First-principles data

Ba-Ca-Pt-In compound BaCa4Pt2In (C2/m), face: (1 0 -1) by r2SCAN meta-GGA => surface energy of the lowest termination of (10−1) 0.44 J/m², work function of the lowest termination of (10−1) 2.02 eV